* tetragonal La-Au-Bi compound La₅Au₂Bi [I4/mcm, tetragonal]: DFT (r2SCAN) formation enthalpy -0.78 eV/atom
* rhombohedral Ca-Ru-Al compound Ca₂RuAl₃ [R3̄m, rhombohedral]: DFT (r2SCAN) spectral position of the reflectivity minimum 720 nm, reflectance at the dip 52 %
* Rh2AuBe3 [P4/mmm]: DFT (r2SCAN) interband imaginary permittivity ε″ at 0.5 eV 25, interband imaginary permittivity ε″ at 0.75 eV 46, interband imaginary permittivity ε″ at 1 eV 38, interband imaginary permittivity ε″ at 1.25 eV 21, interband imaginary permittivity ε″ at 1.5 eV 16, interband imaginary permittivity ε″ at 2 eV 18
* tetragonal lanthanum magnesium tin nitride (LaMg₂SnN) [P4/mmm, tetragonal]: DFT (r2SCAN) Sn 5p electron count per atom (filled states) 3.5, normalized first moment of the occupied Sn 5p projected density of states about EF -2.04 eV, N 2p electron count per atom (filled states) 4.5, normalized first moment of the occupied N 2p projected density of states about EF -3.51 eV
* monoclinic Y₄CO₃ [P2/c, monoclinic]: DFT (r2SCAN) C46 14.0 GPa
* tetragonal PtLaGeSi₂ [I4mm, tetragonal]: DFT (r2SCAN) formation enthalpy -0.84 eV/atom
* orthorhombic strontium ruthenium rhodium boride (Sr₂Ru₂Rh₃B₄) [Fmmm, orthorhombic]: DFT (r2SCAN) Ru 4d electron count per atom (filled states) 7.4, normalized first moment of the occupied Ru 4d projected density of states about EF -2.69 eV, Rh 4d electron count per atom (filled states) 8.3, normalized first moment of the occupied Rh 4d projected density of states about EF -2.64 eV, B 2p electron count per atom (filled states) 2.4, normalized first moment of the occupied B 2p projected density of states about EF -3.54 eV
* orthorhombic yttrium gold germanide (YAu₄Ge₂) [Cmmm, orthorhombic]: DFT (r2SCAN) width of the energy range where the principal components of Re ε differ in sign 0.00 eV, interband ε2 averaged over 800–2500 nm 31
* tetragonal FeLaSiN [P4/nmm, tetragonal]: DFT (r2SCAN) modulus of rigidity (G) 68.4 GPa, Young modulus 176 GPa, Poisson ratio 0.29, ρ_calc 6.32 g/cm^3, incompressibility K 136 GPa, Ranganathan–Ostoja-Starzewski anisotropy index 0.61
* orthorhombic Al₂GaPdSc₃Ge₂ [Amm2, orthorhombic]: DFT (r2SCAN) unsigned quadrupole coupling constant (QCC) of Ga 22.7 MHz, highest zero-field quadrupole resonance frequency of the Ga nuclei 11.4 MHz, EFG Vzz (Al) -1.77 ×10²¹ V/m², Al quadrupolar asymmetry parameter ηQ 0.47, unsigned quadrupole coupling constant (QCC) of Al 6.26 MHz, highest zero-field quadrupole resonance frequency of the Al nuclei 1.81 MHz
* Ba2Ag3ZnGa4 [P-4m2]: DFT (r2SCAN) Ga 4s electron count per atom (filled states) 1.5, normalized first moment of the occupied Ga 4s projected density of states about EF -5.96 eV, Ga 4p electron count per atom (filled states) 2.6, normalized first moment of the occupied Ga 4p projected density of states about EF -2.16 eV
* triclinic C₂₃H₃₄O₃ [P1, triclinic]: r2SCAN+rVV10 C44 6.5 GPa, C55 6.5 GPa, C66 4.3 GPa, C14 3.3 GPa, C15 -2.5 GPa, C16 1.7 GPa